We ran r²SCAN+rVV10 on Tl2Cu2TiTe4 [C222, No. 21] and found that its total magnetic moment per atom is 0.00 Bohr magnetons per atom.

When GaCl [Fm-3m, No. 225] is calculated with r²SCAN+D3, the total magnetic moment per atom is 0.00 Bohr magnetons per atom.

When AgAl2PSe2 [I-4m2] is calculated with r²SCAN+rVV10, the total magnetic moment per atom is 0.00 Bohr magnetons per atom.

We ran r²SCAN+rVV10 on Rb3Ag3Sn14Sb6 [Pm-3, No. 200] and found that its total magnetic moment per atom is 0.00 Bohr magnetons per atom.

We ran r²SCAN on Sn8P7S [Fm-3m, No. 225] and found that its total magnetic moment per atom is 0.00 Bohr magnetons per atom.

When KIn2C4 [P6/mmm] is calculated with r²SCAN+rVV10, the total magnetic moment per atom is 0.00 Bohr magnetons per atom.

When LaC8 [P6/mmm] is calculated with r²SCAN, the total magnetic moment per atom is 0.00 Bohr magnetons per atom.

We ran r²SCAN+rVV10 on HgTaS2 [P63/mmc, No. 194] and found that its total magnetic moment per atom is 0.00 Bohr magnetons per atom.